Simulation summary

| formula | case | theory | remark | log₁₀ of the second-order rate constant (cm³ molecule⁻¹ s⁻¹) in the infinite-pressure limit at 100 °C | log₁₀ of the second-order rate constant (cm³ molecule⁻¹ s⁻¹) in the infinite-pressure limit at 200 °C | log₁₀ of the second-order rate constant (cm³ molecule⁻¹ s⁻¹) in the infinite-pressure limit at 300 °C | log₁₀ of the second-order rate constant (cm³ molecule⁻¹ s⁻¹) in the infinite-pressure limit at 400 °C |
|---|---|---|---|---|---|---|---|
| protonolysis reaction TiF4(g) + HCOOH(g) → Ti(HCOO)F3(g) + HF(g) | - | transition-state theory with Eckart tunneling on r²SCAN-D4//ωB97X-D3(BJ) | the same calculation in ωB97M-V missed its lab check on rates | -17.2 | -16.4 | -15.9 | -15.5 |
| gas-phase ligand exchange between SiF4 and SiH2Cl2 to form SiClF3 and SiH2ClF | - | transition-state theory with Eckart tunneling on r²SCAN-D4//ωB97X-D3(BJ) | not checked against measurements | -35.1 | -30.6 | -27.7 | -25.6 |
| gas-phase conversion of AlCl3 to Al(SiH3)Cl2 via silylation by SiH4 with release of HCl | - | transition-state theory with Eckart tunneling on PW6B95-D3(BJ)//ωB97X-D3(BJ) | not checked against measurements | -33.6 | -29.1 | -26.1 | -24.0 |
| gas-phase reaction Ru(C2H5)Cp(CO)2 + Si(NH2)4 → Ru(NHSi(NH2)3)(C2H5)(CO)2 + CpH | second reactant: a molecular model of an amino group; surface modeled: silicon nitride | transition-state theory with Eckart tunneling on ωB97M-V//ωB97X-D3(BJ) | not checked against measurements; another of the model's groups binds in the highest saddle, which may lie too low | -31.1 | -28.0 | -25.9 | -24.5 |
| gas-phase ligand exchange Cu(dmap)2 + SiH2Cl2 → Cu(dmap)Cl + SiH2ClOCH(CH2N(CH3)2)(CH3) | dmap: 1-dimethylamino-2-propoxide | transition-state theory with Eckart tunneling on PBE0-D3(BJ)//ωB97X-D3(BJ) | not checked against measurements; overstated, as the saddle lies below the reactants | -10.1 | -11.3 | -12.1 | -12.7 |
| gas-phase protolysis Ir(MeCp)(chd) + N2H4 → Ir(NH2NH)(chd) + MeCpH | MeCpH: 1-methylcyclopentadiene, chd: 1,3-cyclohexadiene | transition-state theory with Eckart tunneling on ωB97M-V//ωB97X-D3(BJ) | this method missed its lab check on rates | -37.5 | -32.8 | -29.7 | -27.5 |
| gas-phase reaction MoOCl4 + SiH(OSiH3)3 → MoO(Si(OSiH3)3)Cl3 + HCl | second reactant: a molecular model of a hydride; surface modeled: silica | transition-state theory with Eckart tunneling on PW6B95-D3(BJ)//ωB97X-D3(BJ) (ωB97X-V for some structures) | not checked against measurements | -28.7 | -25.8 | -23.9 | -22.5 |
| protonolysis reaction BBr3(g) + N2H4(g) → BBr2NHNH2(g) + HBr(g) | - | transition-state theory with Eckart tunneling on CCSD(T)//ωB97X-D3(BJ) | the same calculation in ωB97M-V missed its lab check on rates; overstated, as the saddle lies below the reactants; its basis overbinds saddles with such heavy atoms, so the barrier is probably too low | -12.5 | -12.9 | -13.1 | -13.2 |
| gas-phase silylation Pt(CH3)3Cp + Si2H6 → Pt(SiH3)(CH3)2Cp + SiH3CH3 | - | transition-state theory with Eckart tunneling on PBE0-D3(BJ)//ωB97X-D3(BJ) | not checked against measurements; part of the path wasn't followed, so the barrier may be higher | -34.8 | -30.8 | -28.2 | -26.3 |
| the gas-phase silylation Cu(P(CH3)3)(acac) + SiH4 → Cu(P(CH3)3)(SiH3) + Hacac | Hacac: acetylacetone (enol), acac: acetylacetonate | transition-state theory with Eckart tunneling on PW6B95-D3(BJ)//ωB97X-D3(BJ) | not checked against measurements | -28.6 | -25.5 | -23.4 | -21.8 |
| gas-phase conversion of SiH2Cl2 to SiH3SiHCl2 via silylation by SiH4 with release of H2 | - | transition-state theory with Eckart tunneling on CCSD(T)//ωB97X-D3(BJ) | not checked against measurements | -52.8 | -44.5 | -38.9 | -35.0 |
| gas-phase ligand exchange between RhCl(CO)2 and AlH3 to form RhH(CO)2 and AlH2Cl | - | transition-state theory with Eckart tunneling on PBE0-D3(BJ)//ωB97X-D3(BJ) | not checked against measurements; in ωB97M-V at 300 °C it's limited by collisions, so only an upper bound; overstated, as the saddle lies below the reactants; the pair may be trapped as a complex | -9.4 | -9.3 | -9.3 | -9.2 |
| gas-phase ligand exchange between ScCl3 and SiH2Cl2 to form ScHCl2 and SiHCl3 | - | transition-state theory with Eckart tunneling on PW6B95-D3(BJ)//ωB97X-D3(BJ) | not checked against measurements; in ωB97M-V at 300 °C it's limited by the products' separation, so only an upper bound | -27.1 | -23.2 | -20.7 | -18.9 |
| gas-phase oxidative addition Ir(C2H4)Cp + H2O → IrH(C2H4)Cp(OH) | - | transition-state theory with Eckart tunneling on PBE0-D3(BJ)//ωB97X-D3(BJ) | the same calculation in ωB97M-V missed its lab check on rates; may be far slower at low pressure | -14.6 | -14.4 | -14.3 | -14.1 |
| gas-phase reaction CH3CH2OH + Si(NH2)4 → NH3 + Si(NH2)3(OCH2CH3) | second reactant: a molecular model of an amino group; surface modeled: silicon nitride | transition-state theory with Eckart tunneling on CCSD(T)//ωB97X-D3(BJ) | not checked against measurements | -24.4 | -22.4 | -21.1 | -20.1 |
| protonolysis reaction Zn(CH3)2(g) + N2H4(g) → Zn(NH2NH)(CH3)(g) + CH4(g) | - | transition-state theory with Eckart tunneling on r²SCAN-D4//ωB97X-D3(BJ) | the same calculation in ωB97M-V missed its lab check on rates | -24.6 | -22.4 | -20.8 | -19.6 |